| Formula | Space group | Functional | Remark | Highest optical phonon frequency at Γ [cm⁻¹] |
|---|---|---|---|---|
| AlAu2 | No. 194 | r2SCAN | doubtful: it relaxed to a cell whose proportions differ from the given one's by over 8%; without LO-TO splitting | 302 |
| LaBa2O3F | No. 129 | SevenNet-l3i5+D3(BJ) (machine-learned potential) | without LO-TO splitting | 526 |
| GaInP2O8 | No. 5 | PET-OMat-S (machine-learned potential) | without LO-TO splitting | 1116 |
| AlCu2Ta | No. 225 | LDA | without LO-TO splitting | 277 |